monoclinic Al$_3$V$_2$ (space group #12); r2SCAN (remark: doubtful: the average over energy may be far from the value at the Fermi level itself, and can even change the other way); N(E) within ~0.4 eV of E$_F$: 0.408 states/eV per atom
AgBrCl, neutral Cl vacancy in a sheet, 36-atom cell; PBEsol; N(E) within ~0.4 eV of E$_F$: 0.729 states/eV per atom
orthorhombic GaNb$_3$C (space group #63), neutral missing Ga atom ($\mathrm{v_{Ga}}$), 30-atom simulation cell; HSE06; N(E) within ~0.4 eV of E$_F$: 0.400 states/eV per atom
trigonal Bi$_2$CuY$_6$ (space group #157), Sn on the Bi site ($\mathrm{Sn_{Bi}}$), site fraction 1/6; LDA (remark: doubtful: a missing or small moment may come from starting with too little spin, or none); N(E) within ~0.4 eV of E$_F$: 1.391 states/eV per atom; total spin magnetic moment of the cell: 0.001 Bohr magnetons; max. atomic spin moment m$_s$: 0.000 Bohr magnetons
Mg2La (space group P63/mmc), Pb substituting for Mg (site 1 of 2), 1 in 24; rev-vdW-DF2; N(E) within ~0.4 eV of E$_F$: 1.101 states/eV per atom
monoclinic ZnRu$_2$YLa (space group #8), Ti on the Y site ($\mathrm{Ti_{Y}}$), site fraction 1/6; r2SCAN; N(E) within ~0.4 eV of E$_F$: 0.713 states/eV per atom
monoclinic W$_6$Ta$_5$Hf (space group #12); HSE06; N(E) within ~0.4 eV of E$_F$: 0.743 states/eV per atom
TiAg2 (space group P6/mmm); AM05; N(E) within ~0.4 eV of E$_F$: 0.827 states/eV per atom
VCoPt14 (space group P4/mmm), neutral Pt vacancy (site 2 of 5), 32-atom cell; BEEF-vdW; N(E) within ~0.4 eV of E$_F$: 1.280 states/eV per atom; degree of spin polarisation around E$_F$: -3.45 %; max. atomic spin moment m$_s$: 2.055 Bohr magnetons
tetragonal Sc$_5$SbTe$_4$ (space group #87), neutral missing Te atom ($\mathrm{v_{Te}}$), 30-atom simulation cell; HSE06; N(E) within ~0.4 eV of E$_F$: 0.473 states/eV per atom
trigonal Mo$_2$NbHfN$_4$ (space group #156), Ta on the Nb site ($\mathrm{Ta_{Nb}}$), site fraction 1/4; SOGGA; N(E) within ~0.4 eV of E$_F$: 0.493 states/eV per atom
orthorhombic Ga$_2$InPd$_8$ (space group #71), Zn on the Pd site ($\mathrm{Zn_{Pd}}$) (next to 2 Ga, 2 In and 7 Pd), site fraction 1/24; r2SCAN+rVV10; N(E) within ~0.4 eV of E$_F$: 0.336 states/eV per atom
anti-NiAs-type NbN, Pb on the Nb site ($\mathrm{Pb_{Nb}}$), site fraction 1/18; r2SCAN; N(E) within ~0.4 eV of E$_F$: 0.238 states/eV per atom
cubic Al$_{16}$Co$_7$Ti$_6$ (space group #225); HLE17; N(E) within ~0.4 eV of E$_F$: 0.739 states/eV per atom
tetragonal Sc$_8$GeAs$_5$ (space group #82), neutral missing As atom ($\mathrm{v_{As}}$) (site 2 of 2), 28-atom simulation cell; rMS-RPBEl; N(E) within ~0.4 eV of E$_F$: 0.931 states/eV per atom
MoAl5 (space group P6322); r2SCAN; N(E) within ~0.4 eV of E$_F$: 0.190 states/eV per atom
Mg4Rh7As6 (space group Im-3m), Cu substituting for Mg, 1 in 8; HISS; N(E) within ~0.4 eV of E$_F$: 0.237 states/eV per atom
orthorhombic Ni$_4$Pd$_2$PtFe (space group #47), neutral Fe-on-Pt antisite defect ($\mathrm{Fe_{Pt}}$), 32-atom simulation cell; TM; N(E) within ~0.4 eV of E$_F$: 0.982 states/eV per atom; degree of spin polarisation around E$_F$: -54.43 %; total spin magnetic moment of the cell: 30.13 Bohr magnetons; max. atomic spin moment m$_s$: 3.102 Bohr magnetons
Sr3Mg3In8 (space group Immm), Y substituting for Sr (17-fold site), 11.1% Y; r2SCAN; N(E) within ~0.4 eV of E$_F$: 0.347 states/eV per atom
tetragonal Mo$_2$P (space group #140); mBEEF; N(E) within ~0.4 eV of E$_F$: 0.703 states/eV per atom
orthorhombic AuBa$_3$ (space group #63); HSE06; N(E) within ~0.4 eV of E$_F$: 1.059 states/eV per atom
orthorhombic Al$_3$ZnCu$_4$ (space group #51), In on the Al site ($\mathrm{In_{Al}}$) (site 1 of 3), site fraction 1/12; HSE06; N(E) within ~0.4 eV of E$_F$: 0.174 states/eV per atom
rhombohedral NiCoY$_2$O$_6$ (space group #148), neutral Co-on-Y antisite defect ($\mathrm{Co_{Y}}$), 40-atom simulation cell; PBEsol (remark: doubtful: the moment doesn't fit the electron count, so bands are partly filled on this k-mesh); N(E) within ~0.4 eV of E$_F$: 0.511 states/eV per atom; degree of spin polarisation around E$_F$: -11.27 %; total spin magnetic moment of the cell: 7.598 Bohr magnetons; max. atomic spin moment m$_s$: 0.875 Bohr magnetons
monoclinic Nb$_2$Ta$_4$HfC$_7$ (space group #12), neutral missing C atom ($\mathrm{v_{C}}$) (next to 2 Nb and 4 Ta), 28-atom simulation cell; HSE12s; N(E) within ~0.4 eV of E$_F$: 0.281 states/eV per atom